Q: What does DFT (r2SCAN) give for Hf4Ge2CN (P-3m1)?
A: The bulk modulus is 173 GPa.

Task: estimate the DFT (r2SCAN) result for Hf2Pd9Sb (P4/mmm).
Answer: bulk modulus 180 GPa

Task: estimate the DFT (r2SCAN) result for La4PtAl12 (Im-3m).
Answer: bulk modulus 79 GPa

Task: estimate the DFT (r2SCAN) result for FeNiGe (P63/mmc).
Answer: bulk modulus 170 GPa

Task: estimate the r²SCAN+U result for Mg6MnCrO8 (P4/mmm).
Answer: bulk modulus 166 GPa

Task: estimate the DFT (r2SCAN) result for DyIrSi3 (I4mm).
Answer: bulk modulus 140 GPa

Task: estimate the DFT (r2SCAN) result for Sc3ZrSn2 (P-4m2).
Answer: bulk modulus 78 GPa

Q: What does DFT (r2SCAN) give for Sr3Mg2Al7 (R-3m)?
A: The bulk modulus is 51 GPa.

Q: What does DFT (r2SCAN) give for TiZn2 (Fd-3m)?
A: The bulk modulus is 119 GPa.

Q: What does r²SCAN+rVV10 give for InGaGeF6 (P3m1)?
A: The bulk modulus is 20 GPa.

Q: What does DFT (r2SCAN) give for Nb4GaC2 (R-3m)?
A: The bulk modulus is 201 GPa.

Q: What does DFT (r2SCAN) give for Ti8Si (I4/mmm)?
A: The bulk modulus is 121 GPa.